V_O in a-Ga2O3, realization no. 1 of the 180-atom cell, electron chemical potential at the CBM, atomic reference ½O2 by HSE06 (relaxed in HSE06) (remark: a learned potential made the glass; not checked against measurements) → lowest formation energy plus long-range migration barrier (charge +2) 5.70 eV
V_O–H pair near the Al2O3/Al0.25Ga0.75N(0001) heterointerface, a-Al2O3/Al0.25Ga0.75N(0001) Ga-face, interface 1, 0.8 Å into the a-Al2O3 by r2SCAN meta-GGA (remark: one site in one model; the passivant doesn't stay bonded at the defect; a nearby site is lower; a lower state of another sort isn't counted; the same calculation in HSE06 missed its lab check) → transition level above valence band of Al0.25Ga0.75N (+3/+1) 0.67 eV
acac loss from adsorbed SiI2OC(CH3)(CHC(CH3)(O)), giving acac* + SiI2*, on Co/Si-terminated CoSi2(110), acac: acetylacetonate by optB88-vdW//rev-vdW-DF2 (remark: not checked against measurements; an adsorbate has partly split) → reaction energy (each species adsorbed separately) 0.07 eV
Co (P63/mmc), step along [0001] on the (10-10) surface, unreconstructed, terrace ending in a close pair of planes, one layer high, from the vicinal (6-1-50) surface with terraces 13.5 Å wide, lowest-energy edge termination in PBEsol, whose least coordinated atom is Co with 7 neighbours by GGA-PBEsol (remark: the same calculation in r2SCAN+rVV10 missed its lab check) → step formation energy per period 630 meV, step formation energy per length 159.1 meV/Å